DFT results

| crystal | symmetry | method | result |
|---|---|---|---|
| full-Heusler Ru2ZrSn | - | DFT (r2SCAN) | crystal density 10.28 g/cm^3; E_coh 6.04 eV/atom; density of states at the Fermi level 0.021 per eV per atom |
| Y2Re2Al | Cmce | DFT (r2SCAN) | crystal density 8.95 g/cm^3; E_coh 5.53 eV/atom; density of states at the Fermi level 0.465 per eV per atom |
| barium nickel arsenide (BaNiAs) | #64 | DFT (r2SCAN) | crystal density 6.16 g/cm^3; E_hull (compound itself excluded from the hull) -19 meV atom⁻¹; E_coh 4.10 eV/atom |
| SrLa2Au3Si3 | P-6m2 | DFT (PBE) | crystal density 8.00 g/cm^3; E_hull (compound itself excluded from the hull) -9 meV atom⁻¹; E_coh 4.45 eV/atom; density of states at the Fermi level 0.38 per eV per atom |